Simulation summary

Heusler CaLi2Sn; r2SCAN+rVV10; magnetic moment per atom: 0.0 μB/atom
Cs2O13Se3Y2 in C2/c; r2SCAN meta-GGA; magnetic moment per atom: 0.0 μB/atom